DFT results

Within PET-OMAD-S (machine-learned potential), a neutral La-on-Rh antisite defect (La_{Rh}) (site 2 of 3) in La2Rh4AgSb3 (space group P-4m2) (30-atom cell, from the pure elements) (remark: doubtful: it relaxed to a cell whose proportions differ from the given one's by over 8%) is found to have a defect formation enthalpy ΔHf of 1.4 eV.
A neutral As-site vacancy (V_{As}) in PtAs (space group P-3m1) (36-atom cell, As-rich) was studied in hybrid DFT (HSE06) (remark: doubtful: it includes the strain energy of another functional's geometry), where its defect formation enthalpy ΔHf equals 3.2 eV.
Within hybrid DFT (HSE06), a neutral Cu vacancy (site 4 of 5) in NiAgCu5 (space group I4mm) (35-atom cell, from the pure elements) (remark: doubtful: it includes the strain energy of another functional's geometry) is found to have a defect formation enthalpy ΔHf of 0.8 eV.
Within SevenNet-l3i5 (machine-learned potential), a neutral O interstitial defect (O_{i}) in ZrTi4NbN6 (space group P3m1) (48-atom cell, from the pure elements) is found to have a defect formation enthalpy ΔHf of 0.7 eV.
Within DFT (LDA), a neutral Mg-site vacancy (V_{Mg}) (6-fold site) in Ca3Mg7Zn2 (space group C2/m) (36-atom cell, from the pure elements) (remark: doubtful: it includes the strain energy of another functional's geometry) is found to have a defect formation enthalpy ΔHf of 1.2 eV.
A neutral As vacancy in Na3AlAs2 (space group Ibam) (48-atom cell, from the pure elements) was studied in hybrid DFT (HSE06), where its defect formation enthalpy ΔHf equals 3.1 eV.
A neutral Y-on-In antisite defect (Y_{In}) (site 3 of 3) in ordered YSc1.5In1.5N4 (space group P-4m2) (32-atom cell, from the pure elements) was studied in DFT (LDA) (remark: doubtful: it includes the strain energy of another functional's geometry), where its defect formation enthalpy ΔHf equals -4.5 eV.
A neutral Nb-site vacancy (V_{Nb}) in NbRu2Fe (space group P4/mmm) (32-atom cell, from the pure elements) was studied in DFT (PBEsol), where its defect formation enthalpy ΔHf equals 3.1 eV.
A neutral Se vacancy in SbSeCl (space group P21/m) (24-atom cell, from the pure elements) was studied in HSE06+D3(BJ) (remark: doubtful: it includes the strain energy of another functional's geometry), where its defect formation enthalpy ΔHf equals 1.1 eV.
A neutral In-site vacancy (V_{In}) (site 4 of 4) in ordered In0.5Al0.5P0.375As0.625 (space group Cm) (32-atom cell, from the pure elements) was studied in hybrid DFT (HSE06) (remark: doubtful: it includes the strain energy of another functional's geometry), where its defect formation enthalpy ΔHf equals 4.4 eV.
A neutral Al vacancy (site 2 of 4) in Ga2Al2TeSe3 (space group P3m1) (48-atom cell, from the pure elements) was studied in HSE06+D3(BJ) (remark: doubtful: it includes the strain energy of another functional's geometry), where its defect formation enthalpy ΔHf equals 3.5 eV.
Within r2SCAN+rVV10, a neutral Zn-site vacancy (V_{Zn}) in ZnTe (space group R-3m) (28-atom cell, Te-rich) is found to have a defect formation enthalpy ΔHf of 1.0 eV.
Within hybrid DFT (HSE06), a neutral Na-on-Al antisite defect (Na_{Al}) in NaAlPb2O6 (space group R3) (40-atom cell, from the pure elements) (remark: doubtful: it includes the strain energy of another functional's geometry) is found to have a defect formation enthalpy ΔHf of 8.9 eV.
Within r2SCAN+rVV10, a neutral native Li interstitial (Li_{i}) in LiBa3Ru2O9 (space group P-3m1) (30-atom cell, from the pure elements) is found to have a defect formation enthalpy ΔHf of -1.4 eV.
Within DFT (r2SCAN), a neutral O-site vacancy (V_{O}) (site 3 of 4) in Lu2Si2O7 (space group P4_12_12) (44-atom cell, from the pure elements) is found to have a defect formation enthalpy ΔHf of 6.1 eV.
Within hybrid DFT (HSE06), a neutral Te-site vacancy (V_{Te}) (site 2 of 3) in ordered Mg0.25Hg0.75Te (space group Pmn2_1) (32-atom cell, from the pure elements) is found to have a defect formation enthalpy ΔHf of 2.0 eV.
Within DFT (r2SCAN), a neutral Ga vacancy (site 2 of 2) in Mg5ZnGa4 (space group P4/mmm) (40-atom cell, from the pure elements) is found to have a defect formation enthalpy ΔHf of 0.2 eV.
A neutral Ga-site vacancy (V_{Ga}) (site 2 of 3) in Ga3AlNAs3 (space group Pm) (32-atom cell, from the pure elements) was studied in vdW-DF2, where its defect formation enthalpy ΔHf equals 1.8 eV.
Within DFT (PBEsol), a neutral Si vacancy (5-fold site) in BaFeSi3 (space group I4mm) (25-atom cell, from the pure elements) is found to have a defect formation enthalpy ΔHf of 0.7 eV.
Within MS2, a neutral In-on-Tl antisite defect (In_{Tl}) in TlInSb4 (space group P6/mmm) (36-atom cell, from the pure elements) (remark: doubtful: it includes the strain energy of another functional's geometry) is found to have a defect formation enthalpy ΔHf of 0.2 eV.
Within GAM, a neutral O interstitial in Ca3SnSe4 (space group Cmmm) (32-atom cell, from the pure elements) (remark: doubtful: it includes the strain energy of another functional's geometry) is found to have a defect formation enthalpy ΔHf of -0.6 eV.
A neutral La-on-Mg antisite in MgLaPd (space group P-62m) (27-atom cell, from the pure elements) was studied in AM05 (remark: doubtful: it includes the strain energy of another functional's geometry), where its defect formation enthalpy ΔHf equals 0.5 eV.
Within r2SCAN+D3(BJ), a neutral As-on-In antisite defect (As_{In}) in InGaAl4As6 (space group P3m1) (48-atom cell, from the pure elements) is found to have a defect formation enthalpy ΔHf of 1.7 eV.
A neutral Cu interstitial defect (Cu_{i}) in Cs2SbSnH (space group P-1) (30-atom cell, from the pure elements) was studied in BEEF-vdW (remark: doubtful: it includes the strain energy of another functional's geometry), where its defect formation enthalpy ΔHf equals 1.4 eV.
Within PET-OMat-S (machine-learned potential), a neutral Hf-on-Ga antisite defect (Hf_{Ga}) in full-Heusler HfCo2Ga (32-atom cell, from the pure elements) is found to have a defect formation enthalpy ΔHf of 0.7 eV.
Within hybrid DFT (HSE06), a neutral native Ba interstitial (Ba_{i}) in BaCu3S3 (space group R-3) (28-atom cell, from the pure elements) (remark: doubtful: it includes the strain energy of another functional's geometry) is found to have a defect formation enthalpy ΔHf of -4.2 eV.
A neutral P-site vacancy (V_{P}) (4-fold site) in Y2Cu2P3 (space group P-1) (28-atom cell, from the pure elements) was studied in AM05 (remark: doubtful: it includes the strain energy of another functional's geometry), where its defect formation enthalpy ΔHf equals 3.3 eV.
Within hybrid DFT (HSE06), a neutral Mo vacancy in TaMo2Si6 (space group C222) (36-atom cell, from the pure elements) (remark: doubtful: it includes the strain energy of another functional's geometry) is found to have a defect formation enthalpy ΔHf of 3.5 eV.
Within hybrid DFT (HSE06), a neutral Ge-site vacancy (V_{Ge}) in LaMnGe (space group P4/nmm) (24-atom cell, from the pure elements) (remark: doubtful: it includes the strain energy of another functional's geometry) is found to have a defect formation enthalpy ΔHf of 2.6 eV.
Within MACE-MPA-0 (machine-learned potential), a neutral native O interstitial (O_{i}) in SrTeO4 (space group I4_1/a) (24-atom cell, from the pure elements) is found to have a defect formation enthalpy ΔHf of 1.2 eV.
A neutral Pt-on-Y antisite defect (Pt_{Y}) in YRhPtSi2 (space group P4/nmm) (40-atom cell, from the pure elements) was studied in DFT (PBEsol), where its defect formation enthalpy ΔHf equals 3.8 eV.
Within hybrid DFT (HSE06), a neutral Ni-on-Pt antisite in PtNi3Al4 (space group I4/mmm) (32-atom cell, from the pure elements) (remark: doubtful: it includes the strain energy of another functional's geometry) is found to have a defect formation enthalpy ΔHf of 0.9 eV.